Computed values

Calculations on a Mg interstitial in hafnium zirconate (Cmmm) with r²SCAN with HSE06 band edges (remark: a lower state may be missing; a further charge may be stable) yield a max. stable charge state q of 2 e and a lowest thermodynamically stable charge state of 0.00 e.